Cd₄SeTe₃ (No. 156), same cell size and shape as Cd₄STe₃ by SevenNet-0 (machine-learned potential) -> arithmetic mean of the Voigt and Reuss shear moduli 8.56 GPa, aggregate Young's modulus Y (VRH) 23.96 GPa, elastic modulus C11 50.12 GPa, elastic modulus C12 35.76 GPa, elastic modulus C13 32.12 GPa, elastic modulus C33 60.06 GPa
Pb3TaTi2O9 (P-3m1) by hybrid DFT (HSE06) (remark: doubtful: it includes the strain energy of another functional's geometry) -> formation energy per atom -2.30 eV/atom
Sn₂Fe (No. 70) by r²SCAN+rVV10 -> magnetization M 0.77 μ_B/atom
InBi2 (P6/mmm), +1.6% uniaxial strain along [1-100] by SCAN -> electronic DOS in a window of about ±0.2 eV centered on the Fermi energy 0.484 states/eV per atom, ⟨vF⟩ 10.57 10⁵ m/s